Simulation summary

reaction Ru(Me-amd)2(CO)2* → Ru(Me-amd)(CO)2* + Me-amd* on Ru(0001) precovered with 1.9 Me-amd per nm², 1.59 nm² cell, Me-amd: N,N'-dimethylacetamidinate
functional: RPBE//rev-vdW-DF2
remark: the clean surface was searched harder than the layer; it binds differently on the clean surface
ETS(covered) − ETS(clean), both relative to the gas phase: 3.15 eV

lanthanum and chlorine co-doped monoclinic ZrO2 (P21/c) with cation-site and anion-site dopant fractions of 3.12% and 1.56% respectively, stress-free, Zr31LaO63Cl SQS supercell, one configuration
functional: HSE06 on r2SCAN+rVV10 geometries
remark: not checked against measurements
HOMO energy relative to the polar Pca2_1 phase, anion-aligned: -0.08 eV
E_CBM − E_CBM(polar Pca21 phase), aligned at the anions: -0.15 eV

cobalt monosilicide (CoSi) (space group P213, No. 198), self-supporting film (orientation (110), thickness 1.86 nm), 36-atomic-layer slab, Si-terminated on both sides, each cut 0.58 Å above the next Co/Si layer
functional: PBEsol on rescaled r2SCAN geometries
remark: functionals differ widely on its moments
highest atom-resolved magnetic moment: 0.24 Bohr magnetons
minimum local magnetic moment (negative if antiparallel to the largest): 0.00 Bohr magnetons
summed site magnetic moments Σm_i per 48-atom cell: 1.18 Bohr magnetons

Ti2N (space group P42/mnm), interstitial P, P takes a site of N and pushes that atom out, under 1 bar of P2, if no compound forms
functional: PBEsol on rescaled r2SCAN geometries
remark: not checked against measurements; the lowest interstitial has a host atom off its site, which may take a high barrier to reach; in the undisturbed crystal it would dissolve less, bind to vacancies more strongly and perhaps move faster; beyond the dilute limit, so only a formal value
log10 of the equilibrium concentration of dissolved P in atoms per host atom at 100 °C: 1.2
log10 of the equilibrium concentration of dissolved P in atoms per host atom at 400 °C: -1.4

Al2La (space group Fd-3m, No. 227), single additional La atom, on an Al site, having kicked out the Al atom
functional: RPBE + dilute-defect thermodynamics
remark: not checked against measurements
effective defect formation energy in the stoichiometric compound at low temperature: 4.06 eV

ordered ZnSe0.25S0.75 (space group P-43m, No. 215), substitutional hafnium on the zinc site (Hf_{Zn}), ordered phase of the alloy
functional: DFT (r2SCAN)
nearest-neighbor Hf-S distance (charge state 0): 2.42 Å
hafnium displacement from the lattice site in the 0 charge state: 0.39 Å

bulk ZrF4 crystal (space group C2/c), etch reaction ZrF4(s) + 3 Hacnac(g) → ZrF(acnac)3(g) + 3 HF(g) (acnac = 4-iminopent-2-en-2-olate)
functional: RPBE//r2SCAN+rVV10
remark: only r2SCAN+rVV10 has a lab check's verdict
overall energy of reaction per atom etched: 2.04 eV

ordered AlSb0.75As0.25 (space group P-43m, No. 215), substitutional lithium on the aluminum site (Li_{Al}), ordered phase of the alloy
functional: DD-RSH-CAM
remark: a further charge may be stable
highest stable charge state: 0.00 e
lowest charge state that is stable: -2 e

germanium-I, substitutional copper impurity (Cu_{Ge}), at the measured lattice, charge 0, spin 1/2, about Cs symmetry, nucleus: Ge with 1 Cu at 2.36 Å and 3 Ge at 2.43 to 2.48 Å, 2.36 Å from the atom with the most spin, mean of 2 alike
functional: DD-PBE0 on HSE06 geometries
remark: probably depends on the cell's size; sensitive to the k-mesh
atomic spin population (Voronoi partitioning): 0.097 electrons

aminated m-HfO2(001) with 3.8 bridging NH2/nm² and 3.8 bridging OH/nm², F atom (in F2N; bonded to N; F-N 1.44 Å) of reacted NF3 (split into F2N (on N) and F (on Hf)), coverage 0.95 × 10¹⁴ cm⁻²
functional: r2SCAN+rVV10
remark: the surface is metastable, as it has a lower form; other products may be lower
vertical distance above the highest heavy atom of the adsorbate-free surface: 3.3 Å

sapphire (alumina), substitutional chromium on the aluminum site (Cr_{Al}), charge -2, spin 5/2, about C3 symmetry, nucleus: Al with 6 O at 1.83 to 1.99 Å, 3.24 Å from the atom with the most spin, mean of 3 alike
functional: r2SCAN on HSE06 geometries
remark: the isotropic part lacks core polarization
²⁷Al isotropic hyperfine coupling constant: 2.27 MHz
²⁷Al dipolar hyperfine coupling b (A∥ = a_iso + 2b): 0.58 MHz

Al2SiO5 glass, reaction Al-O + H2 → Al-H + H-O of one molecule with one Al-O bond, at one representative 1.87 Å Al–O bond, attacked Al coordinated by 5 O, leaving O by 4 Al at 84°, 123° and 138° to that bond
functional: transition-state theory on r2SCAN+rVV10
remark: not checked against measurements; a learned potential made the glass; may be several orders of magnitude too high; the search is unsure in glasses with a metal; no tunnelling or back reaction
log10 of the first-order rate constant in s⁻¹ at 25 °C for a molecule adjacent to the bond: -31.5
log₁₀ of the pseudo-first-order rate constant per bond in s⁻¹, in equilibrium with gas at 1 bar and 25 °C: -43.3

the reaction N2O* → NO* + N* on Mo(110) precovered with 2.3 (EtCp) per nm², 1.75 nm² cell
functional: r2SCAN+rVV10//rev-vdW-DF2
remark: the same calculation in rev-vdW-DF2 missed its lab check on clean surfaces' barriers; the clean surface's cell may differ in width; the clean surface's value is doubtful
ETS(covered) − ETS(clean), both relative to the gas phase: -0.26 eV

an adlayer of Cp on Ir(100), 1.86 nm² cell
functional: rev-vdW-DF2
remark: a forced packing, past saturation
work function Φ at 3.8 nm⁻²: 3.84 eV
mean net charge per adsorbate from Bader analysis, coverage 3.8 per nm²: -0.31 e
work function Φ at 4.3 nm⁻²: 4.02 eV
mean net charge per adsorbate from Bader analysis, coverage 4.3 per nm²: -0.27 e
work function Φ at 4.8 nm⁻²: 3.97 eV
mean net charge per adsorbate from Bader analysis, coverage 4.8 per nm²: -0.26 e

ScAl (space group Pm-3m, No. 221), platinum diffusion by exchange with a vacancy, occupying the Sc lattice site, associated with a missing Sc atom
functional: PBEsol on r2SCAN geometries
remark: not checked against measurements; the whole cell distorts, so it may depend on the cell's size; an upper bound; activation energies built on it missed their lab check
3D migration barrier: 1.11 eV
highest transition-state energy among the impurity hops, referenced to the ground-state impurity–vacancy complex: 1.02 eV

monoclinic zirconia, nitrogen-lanthanum pair (N_{O}–La_{Zr}), charge +3, spin 1/2, on the O site with 3 Zr at a mean 2.09 Å, about C1 symmetry, nucleus: La with 6 O at 2.21 to 2.43 Å and 1 N at 3.00 Å, part of the defect, 3.0 Å from the atom with the most spin
functional: DD-PBE0 on HSE06 geometries
remark: the isotropic part lacks core polarization
isotropic part of the ¹³⁹La hyperfine tensor: -3.40 MHz
anisotropic ¹³⁹La hyperfine coupling constant b (A∥ = a + 2b): 0.42 MHz

gas-phase ligand-exchange reaction Co(CH2CHCH2)(CO)3 + Al(C2H5)3 → Co(C2H5)(CO)3 + Al(CH2CHCH2)(C2H5)2
functional: PW6B95-D3(BJ)//ωB97X-D3(BJ)
remark: not checked against measurements; a lower saddle may exist
298 K enthalpy of the transition structure for elementary step 2 of 2 on the singlet PES relative to infinitely separated reactants: 41.0 kJ mol⁻¹

gas-phase dissociative electron attachment e⁻ + Pt(CO)2(NMe3) → Pt(CO)2⁻ + NMe3
functional: r2SCAN-D4//ωB97X-D3(BJ)
remark: not checked against measurements
thermodynamic threshold energy at 0 K: -0.41 eV

hydroxylated wurtzite ZnO(0001), with 5.6 bridging OH per nm², F atom (bonded to Mo; accepting an H bond from O; one of 5 alike) of intact adsorbed MoF6, coverage 0.92 per nm²
functional: PBEsol ΔSCF on r2SCAN+rVV10 geometries
remark: not checked against measurements; the slab has an unscreened polarization field; partly dissociated, with a bond stretched by over 18%; a bond of the surface opens
EB(F 1s) − EB(F 1s, F bonded to Mo in MoF6 gas): -5.39 eV

amorphous oxide of In and Ga in the atomic ratio 2:1, Ga atom (neighbours O at 1.86, 1.88, 1.91, 1.96 and 2.04 Å; nearest metal In at 2.99 Å; 1.99 Å from the defect) at an O vacancy (charge +2; the missing O was bonded to 2 In and 1 Ga; nearest metals Ga at 2.0 Å, In at 2.0 Å, In at 2.5 Å, In at 3.4 Å and In at 3.4 Å)
functional: r2SCAN ΔSCF
remark: not checked against measurements; a learned potential made the glass; without the cell's charged background, about 0.2 eV higher per unit of positive charge
XPS chemical shift ΔEb of the Ga 2p level relative to its mean in the defect-free film: -0.02 eV

vanadium nitride (VN) (space group P-6m2, No. 187), substitutional iridium on the nitrogen site (Ir_{N}), element-rich limits at μi = μi(pure element) or where a vacancy formation energy reaches zero, other compounds neglected
functional: optB86b-vdW on r2SCAN geometries
remark: not checked against measurements; may not be converged with the cell's size
heat of solution of bulk iridium at the V-rich limit: 7.24 eV
heat of solution of bulk iridium at the N-rich limit: 9.97 eV

regular carbon-carbon bond close to the polar-face 4H-SiC/SiO2 interface in model 4, 1.1 Å into the 4H-SiC from interface 1, the Si face, (0001), of 4H-SiC against SiO2, total charge 0, reaction: C-C + H2O → C-OH + H-C
functional: hybrid DFT (HSE06)
remark: one path at one site in one model; not checked against measurements
relative energy of the transition state (zero: separated neutral site and H2O gas molecule): 3.63 eV
energy of the reaction-path end point relative to the neutral site and H2O at infinite separation: 1.44 eV

Mg and Hf co-doped wurtzite AlN (8.33% and 8.33% of cation sites, respectively), (0001)-oriented film at -3% biaxial strain, single Al40Mg4Hf4N48 special quasirandom structure, lowest unconstrained polarization-switching path found for 48 formula units
functional: DFT (LDA)
remark: not checked against measurements
polarization reversal barrier: 96.0 meV per formula unit

α-cristobalite SiO2(101) slab bearing 4.9 single silanols (≡Si-OH) per square nanometer of surface, band of the Si-O stretch of OH bonded to Si (mixed with the motion of the slab's own bonds; the higher in wavenumber of 2 such; 2 modes per cell) at the reacting site after the step O-SiMe3* + ZrCl4 → O-ZrCl3* + SiMe3Cl (earlier: SiMe3(NMe2) binds at O-H and loses NMe2 as HNMe2), simulation cell of 1.6 nm²
functional: DFT-PBEsol
remark: not checked against measurements; the product may have lower forms; rough, from few k-points
integrated IR absorption intensity per cell, summed over both in-plane polarisations: 200 km/mol

amorphous In-Ga-Zn oxide (In:Ga:Zn = 3:2:1), Ga atom (neighbours O at 1.84, 1.84 and 1.95 Å; H at 1.60 Å; nearest metal Zn at 2.83 Å; 1.6 Å from the defect) at an O vacancy holding one H (charge +1; as H on metal; the missing O was bonded to 1 In, 1 Ga and 2 Zn; nearest metals Ga at 1.9 Å, Zn at 2.3 Å, In at 2.5 Å, Zn at 2.6 Å and Ga at 3.2 Å)
functional: DFT (r2SCAN)
remark: not checked against measurements; a learned potential made the glass; includes a lasting rearrangement of the glass; without the cell's charged background, about 0.2 eV higher per unit of positive charge; with the core hole its sign may differ
initial-state contribution to the Ga 1s binding energy shift from the average over Ga atoms in the defect-free film: 0.67 eV
Ga 1s binding energy shift in the initial-state approximation, relative to the same atom without the defect: 0.33 eV

bare Co(0001), surface Co atom (bonded to 9 Co, and to Ta of the adsorbate; 0.2 Å below the adsorbate-free surface's top heavy atom) beside the adsorbed product of the step TaCl5 → TaCl4* + Cl*, coverage 1.19 per nm²
functional: PBEsol ΔSCF on r2SCAN+rVV10 geometries
remark: its lab check passed, but had no case like this; the product may have lower forms; about the mean of a spin-split line
XPS chemical shift of Co 2p3/2 from the substrate component: 0.29 eV

Si dangling bond (backed by two O and one Si) with Al in place of the Si near the interface of SiO2 on Si(001) (model 2), 0.9 Å into the a-SiO2 from interface 1
functional: DFT (r2SCAN)
remark: one site in one model; a metastable level in HSE06; the defect moves or rebonds away from this site; the carrier is trapped on other atoms nearby; the same calculation in HSE06 missed its lab check
Et − Ev (0/-1), Si: 0.64 eV

amorphous oxide of Ga and Zn in the atomic ratio 1:1, O atom (of a hydroxyl; neighbours Zn at 1.91 Å (which has 4 O), Zn at 1.99 Å (4 O), Ga at 2.35 Å (5 O); H at 0.993 Å; 0.99 Å from the defect) at interstitial H (charge +1; as a hydroxyl; nearest metals Zn at 2.2 Å, Zn at 2.5 Å, Ga at 2.7 Å, Zn at 2.7 Å and Ga at 2.8 Å)
functional: r2SCAN ΔSCF
remark: a learned potential made the glass; includes a lasting rearrangement of the glass; without the cell's charged background, about 0.2 eV higher per unit of positive charge
XPS chemical shift ΔEb of the O 1s level relative to its mean in the defect-free film: 1.04 eV

ZrSSe stacked AbC CaB on a ZrSe2 layer, its S side down and Se side up (S-Zr-Se), stacking notation starts at the bottom, capitals mark anions, common in-plane lattice imposed on the layers
functional: optB86b-vdW
remark: not checked against measurements
electrostatic potential step Δφ across the slab (vacuum above minus below): -60.2 mV

molybdenum mononitride (MoN) (space group Pnma, No. 62), cadmium diffusion by exchange with a vacancy, substituting for Mo, with an Mo vacancy partner, cell setting b < c < a
functional: RPBE on r2SCAN geometries
remark: not checked against measurements; the perfect host can distort, which makes this less sure; a structure wasn't relaxed in its final electronic state
solute–vacancy binding energy (positive = attractive): 0.77 eV

zinc-blende ZnSe (space group F-43m), Se on Zn's site, net spin 1 μB at charge +1 and 0 μB at charge 0
functional: r2SCAN + one-dimensional multiphonon theory with HSE06 coupling
remark: from an extrapolated curve; other routes probably dominate; such values missed their lab check badly, and real capture can be far faster
direct multiphonon-emission cross section for conduction-band electron capture at 300 K, q = +1: 6.1e-20 cm²

layered hexagonal GaN doped with 33.3 cat% Lu, held flat, film constrained in plane to the (0001) net of the wurtzite phase, equibiaxial strain -1%, alloy modeled by one Ga32Lu16N48 SQS
functional: DFT (r2SCAN)
remark: not checked against measurements
total energy difference with respect to the wurtzite-phase film: 390.3 meV per formula unit